DFT results

| crystal | system | functional | remark | result |
|---|---|---|---|---|
| Si dangling bond (backed by two C and one O) with added H near the interface of SiO2 on 3C-SiC(001) | 0.7 Å into the 3C-SiC from interface 1 | HSE06 | one site in one model; a lower structure may be missing; this method missed its lab check | dissociation energy for release of a free H atom, defect charge q = 0 in both initial and final states 3.77 eV; binding energy (positive if bound) relative to a free H atom (Fermi level at the VBM of 3C-SiC) 2.32 eV; binding energy (positive if bound) relative to a free H atom (Fermi level at mid-gap of 3C-SiC) 3.43 eV; binding energy (positive if bound) relative to a free H atom (Fermi level at the CBM of 3C-SiC) 3.77 eV |
| As on Ga's site with added H near the interface of Al2O3 on cation-terminated In0.5Ga0.5As(001) | 3.1 Å into In0.5Ga0.5As from interface 1 (cation-terminated top (001) face of In0.5Ga0.5As, in contact with Al2O3) | HSE06 | one site in one model; the defect moves or rebonds away from this site; the passivant doesn't stay bonded at the defect; not checked against measurements | binding energy relative to an isolated H atom with the Fermi level at the conduction band minimum of In0.5Ga0.5As (positive = bound) 1.98 eV |
| Si on Ga's site with added H near the interface of Al2O3 on GaN(0001) | 3.5 Å into the GaN from its (0001) gallium-face interface with Al2O3 (interface 1) | HISS | one site in one model; the passivant doesn't stay bonded at the defect; its depth differs with its charge; not checked against measurements | energy gain upon attaching an isolated hydrogen atom with the electron chemical potential at the VBM of GaN 3.67 eV; binding energy with respect to free atomic hydrogen for a mid-gap Fermi level in GaN (positive means favourable) 1.64 eV |
| C on Si's site with added H near the interface of pseudomorphic Si0.75Ge0.25 on Si(001) | 3.4 Å into the Si from interface 1 | HSE06 | one site in one model; not checked against measurements | dissociation energy for release of a free H atom, defect charge q = 0 in both initial and final states 1.65 eV; energy gain upon attaching an isolated hydrogen atom with the electron chemical potential at the VBM of Si0.75Ge0.25 1.65 eV; binding energy with respect to free atomic hydrogen for a mid-gap Fermi level in Si0.75Ge0.25 (positive means favourable) 1.65 eV; binding energy relative to an isolated H atom with the Fermi level at the conduction band minimum of Si0.75Ge0.25 (positive = bound) 1.76 eV |
| F on N's site with added H near the interface of Si3N4 on the polar faces of GaN | 1.2 Å into the GaN from its (0001) gallium-face interface with Si3N4 (interface 1) | HISS | one site in one model; not checked against measurements | dissociation energy for release of a free H atom, defect charge q = +1 in both initial and final states 2.84 eV; binding energy relative to an isolated H atom with the Fermi level at the conduction band minimum of GaN (positive = bound) 1.55 eV |
| C_O with added H near the a-SiO2/a-InGaZnO4 interface | 1.2 angstroms inside the SiO2 (amorphous) from interface 1 | HISS | one site in one model; includes a wider rearrangement of the stack; not checked against measurements | energy released on binding a free H atom, with the Fermi level at the conduction-band minimum of amorphous InGaZnO4 4.52 eV |
| Ga dangling bond with N_3 back-bonding and an added H, near the SiO2-on-GaN(1-100) interface | at a depth of 0.6 Å in the GaN from interface 1 | HISS | one site in one model; a lower structure may be missing; the passivant doesn't stay bonded at the defect; the defect moves or rebonds away from this site; its depth differs with its charge; not checked against measurements | dissociation energy for release of a free H atom, defect charge q = +1 in both initial and final states 1.72 eV |
| an N vacancy with added H near the interface of Al2O3 on Al0.25Ga0.75N(0001) | 1.5 Å into the Al0.25Ga0.75N from interface 1, the Ga face, (0001), of Al0.25Ga0.75N against Al2O3 | HISS | one site in one model; includes a wider rearrangement of the stack; not checked against measurements | dissociation energy for release of a free H atom, defect charge q = 0 in both initial and final states 2.80 eV |
| N_O with added H near the a-Al2O3/a-InGaZnO4 interface | 2.7 angstroms inside the Al2O3 (amorphous) from interface 1 | HISS | one site in one model; includes a wider rearrangement of the stack; an unsure charge correction; the passivant doesn't stay bonded at the defect; its depth differs with its charge; not checked against measurements | dissociation energy for release of a free H atom, defect charge q = +5 in both initial and final states 4.06 eV; binding energy Eb referenced to an isolated H atom, positive for a bound state, for the Fermi level at the valence band maximum of amorphous InGaZnO4 5.55 eV; hydrogen binding energy (positive when bound, relative to the free atom) for a midgap Fermi level in amorphous InGaZnO4 4.06 eV |
| nitrogen substituting for silicon with added hydrogen close to the interface between Si3N4 and Si(001) | z = 9.0 Å into Si, with z = 0 at interface 2 | HISS | one site in one model; the passivant doesn't stay bonded at the defect; not checked against measurements | dissociation energy for release of a free H atom, defect charge q = 0 in both initial and final states 3.08 eV; binding energy relative to an isolated H atom with the Fermi level at the Si valence band maximum (positive = bound) 2.94 eV; binding energy Eb with respect to a free H atom (EF at Si mid-gap, Eb > 0 if bound) 3.08 eV; binding energy referenced to a single H atom in vacuum (n-type limit with EF at the Si CBM, positive for exothermic binding) 2.86 eV |
| S vacancy with added H near the interface of amorphous SiO2 on monolayer MoS2 | 1.5 Å from interface 1 in monolayer MoS2 | HISS | one site in one model; not checked against measurements | dissociation energy for release of a free H atom, defect charge q = +1 in both initial and final states 3.40 eV; dissociation energy for release of a free H atom, defect charge q = 0 in both initial and final states 2.87 eV; binding energy (positive if bound) relative to a free H atom, Fermi level at the VBM of monolayer MoS2 3.35 eV; H binding energy vs. the free atom, positive when bound, EF at the 1L-MoS2 mid-gap 2.87 eV |